Computed values

With GGA-PBEsol, we obtain for the (100) surface of beta-PbO2 (space group P42/mnm) (12.5 Å film) an ionization potential of 7.67 eV.